- clean monoclinic ZrO2(-111) slab, O atom (bonded to C, and to Zr of the surface; O-C 1.17 Å, O-surface Zr 2.43 Å; one of 2 alike) of intact adsorbed W(CO)6, surface coverage 0.75 nm⁻²: HSE06 ΔSCF on r²SCAN+rVV10 geometries (remark: its lab check passed, but had no case like this) core-level O 1s binding energy (from the vacuum level of the adsorbate-free surface, calibrated to one measured line) 537.88 eV, core-level O 1s binding-energy shift (relative to the substrate's own line) 2.70 eV
- TaN(001)/m-HfO2(001)/TaN(001) stack, O atom (bonded to 1 Al at 1.81 Å and 2 Hf at 1.96 to 2.12 Å; bonded to the added Al; 2.0 Å into the monoclinic HfO2(001) from the electrode's outer plane) at Al on Ta's site (0.3 Å outside the electrode's outer plane) in a stack: PBEsol ΔSCF on r²SCAN geometries (remark: atoms' shifts narrowly missed their lab check; one small model of the interface; the stack has a lower, rebuilt form; includes a wider rearrangement of the stack; the oxide's binding energies are probably too high) core-level O 1s binding energy (from the Fermi level, calibrated to one measured line) 532.05 eV
- hydroxyl-covered m-HfO2(-111) with terminal OH at 2.3/nm², bridging OH at 2.3/nm² and H2O at 2.3/nm², surface O atom (bonded to Hf, and to Si of the adsorbate; accepting 2 H bonds from O; 0.4 Å below the adsorbate-free surface's top heavy atom) beside reacted SiCl4 (split into Cl3Si (on Hf and O) and Cl (with no bond to the surface)), surface coverage 0.76 nm⁻²: r²SCAN ΔSCF on r²SCAN+rVV10 geometries (remark: its lab check passed, but had no case like this; other products may be lower) core-level O 1s binding energy (from the vacuum level of the adsorbate-free surface, calibrated to one measured line) 535.09 eV, core-level O 1s binding-energy shift (relative to the substrate's own line) 0.35 eV, initial-state part of the O 1s shift (relative to the substrate's own line) -0.15 eV, final-state (screening) part of the O 1s shift (relative to the substrate's own line) 0.50 eV
- hydroxyl-terminated alpha-Al2O3(1-102) with 4.1 terminal and 4.1 bridging OH groups per square nanometer, surface O atom (bonded to 3 Al; 2.5 Å below the adsorbate-free surface's top heavy atom; one of 2 alike) beside intact adsorbed acetic acid, surface coverage 0.82 nm⁻²: r²SCAN ΔSCF on r²SCAN+rVV10 geometries (remark: a bond of the surface opens) core-level O 1s binding energy (from the vacuum level of the adsorbate-free surface, calibrated to one measured line) 534.88 eV, core-level O 1s binding-energy shift (relative to the substrate's own line) -0.94 eV, initial-state part of the O 1s shift (relative to the substrate's own line) -1.26 eV, final-state (screening) part of the O 1s shift (relative to the substrate's own line) 0.32 eV
- clean NiSi(010) surface (indexed in Pnma with b as the shortest axis), O atom (bonded to C, and to Si of the surface) of intact adsorbed dicobalt hexacarbonyl tert-butylacetylene, surface coverage 0.44 nm⁻²: RPBE ΔSCF on r²SCAN+rVV10 geometries (remark: its lab check passed, but had no case like this; the thin slab distorts; the surface is metastable, as it has a lower form; partly dissociated, with a bond stretched by over 18%; a bond of the surface opens) core-level O 1s binding energy (from the Fermi level, calibrated to one measured line) 532.31 eV
- α-cristobalite SiO2 (101) with silanol number α_OH = 4.9 nm⁻² (single silanols), O atom (in C2CoNO3; bonded to N; accepting an H bond from O) of the adsorbed product of the step Co(CO)3(NO) → Co(CO)2(NO)* + CO, surface coverage 0.61 nm⁻²: PBEsol ΔSCF on r²SCAN+rVV10 geometries (remark: its lab check passed, but had no case like this; the product may have lower forms) core-level O 1s binding energy (from the vacuum level of the adsorbate-free surface, calibrated to one measured line) 539.14 eV, core-level O 1s binding-energy shift (relative to the substrate's own line) 1.20 eV
- surface-hydroxylated anatase TiO2(001) (4.7 OH_t/nm²), surface O atom (bonded to Ti, and to Ta of the adsorbate; accepting an H bond from O; 0.3 Å above the adsorbate-free surface's top heavy atom) beside reacted Ta(NMe2)5 (turned into C10H31N5Ta (with H from the slab, on O)), surface coverage 0.78 nm⁻²: HSE06 ΔSCF on r²SCAN+rVV10 geometries (remark: its lab check passed, but had no case like this; the real surface's full reconstruction is left out; other products may be lower) core-level O 1s binding energy (from the vacuum level of the adsorbate-free surface, calibrated to one measured line) 535.32 eV, core-level O 1s binding-energy shift (relative to the substrate's own line) -0.44 eV
- clean β-Ga2O3(010) surface, surface O atom (bonded to 4 Ga; 1.5 Å below the adsorbate-free surface's top heavy atom) beside reacted BCl3 (split into BCl2 (on Ga and O) and Cl (on Ga)), surface coverage 0.73 nm⁻²: PBEsol ΔSCF on r²SCAN+rVV10 geometries (remark: its lab check passed, but had no case like this; the surface is metastable, as it has a lower form; other products may be lower) core-level O 1s binding energy (from the vacuum level of the adsorbate-free surface, calibrated to one measured line) 536.90 eV, core-level O 1s binding-energy shift (relative to the substrate's own line) 0.48 eV
- bare GaN(10-10) surface, O atom (bonded to O, and to Ga of the surface) of intact adsorbed O2, surface coverage 1.01 nm⁻²: HSE06 ΔSCF on r²SCAN+rVV10 geometries (remark: its lab check passed, but had no case like this; less sure, as electrons probably drifted into a level that the hole pulls down) core-level O 1s binding energy (from the vacuum level of the adsorbate-free surface, calibrated to one measured line) 535.96 eV
- bare wurtzite ZnO(10-10) surface, surface O atom (bonded to H and 3 Zn; level with the adsorbate-free surface's top heavy atom) beside reacted HCl (split into Cl (on Zn) and H (on O)), surface coverage 0.75 nm⁻²: r²SCAN ΔSCF on r²SCAN+rVV10 geometries (remark: its lab check passed, but had no case like this; other products may be lower) core-level O 1s binding energy (from the vacuum level of the adsorbate-free surface, calibrated to one measured line) 537.58 eV, core-level O 1s binding-energy shift (relative to the substrate's own line) 2.12 eV, initial-state part of the O 1s shift (relative to the substrate's own line) 1.03 eV, final-state (screening) part of the O 1s shift (relative to the substrate's own line) 1.09 eV
- bare hexagonal La2O3(0001) surface, surface O atom (bonded to O and 4 La; 2.3 Å below the adsorbate-free surface's top heavy atom) beside reacted XeF2 (split into Xe (on La) and 2 × F (on La)), surface coverage 0.83 nm⁻²: r²SCAN ΔSCF on r²SCAN+rVV10 geometries (remark: its lab check passed, but had no case like this; other products may be lower; a little less sure, as it converged slowly) core-level O 1s binding energy (from the vacuum level of the adsorbate-free surface, calibrated to one measured line) 536.12 eV
- bare W(110) surface, O atom (in C5H7CuO2; bonded to C and Cu) of the adsorbed product of the step Cu(acac)2 → Cu(acac)* + acac*, surface coverage 0.88 nm⁻²: RPBE ΔSCF on r²SCAN+rVV10 geometries (remark: its lab check passed, but had no case like this; the product may have lower forms) core-level O 1s binding energy (from the Fermi level, calibrated to one measured line) 531.23 eV
- clean silicon (111) surface with its 2×2 adatom–rest-atom reconstruction, O atom (in ClMoO2; bonded to Mo, and to Si of the surface; one of 2 alike) of reacted MoO2Cl2 (split into ClMoO2 (on Si) and Cl (on Si)), surface coverage 0.65 nm⁻²: r²SCAN ΔSCF on r²SCAN+rVV10 geometries (remark: its lab check passed, but had no case like this; the real surface's full reconstruction is left out; other products may be lower; less sure, as electrons probably drifted into a level that the hole pulls down) core-level O 1s binding energy (from the vacuum level of the adsorbate-free surface, calibrated to one measured line) 535.63 eV
- clean C54 TiSi2(001) surface, O atom (bonded to C and Ti; one of 2 alike) of intact adsorbed Ti(OiPr)4, surface coverage 0.64 nm⁻²: PBEsol ΔSCF on r²SCAN+rVV10 geometries (remark: its lab check passed, but had no case like this; the thin slab distorts; the surface is metastable, as it has a lower form) core-level O 1s binding energy (from the Fermi level, calibrated to one measured line) 530.95 eV
- bare MgO(100) surface, O atom (bonded to C, and to 4 Mg of the surface) of intact adsorbed Mo(CO)6, surface coverage 0.71 nm⁻²: r²SCAN ΔSCF on r²SCAN+rVV10 geometries (remark: its lab check passed, but had no case like this; a bond of the surface opens) core-level O 1s binding energy (from the vacuum level of the adsorbate-free surface, calibrated to one measured line) 536.08 eV, core-level O 1s binding-energy shift (relative to the substrate's own line) 2.21 eV, initial-state part of the O 1s shift (relative to the substrate's own line) 2.48 eV, final-state (screening) part of the O 1s shift (relative to the substrate's own line) -0.27 eV
- bare Cu(111) surface, O atom (in OH; bonded to H, and to 3 Cu of the surface) of the adsorbed product of the step H2O → OH* + H* (H2O dissociates at a bond to H), surface coverage 1.14 nm⁻²: RPBE ΔSCF on r²SCAN+rVV10 geometries (remark: the product may have lower forms) core-level O 1s binding energy (from the Fermi level, calibrated to one measured line) 531.21 eV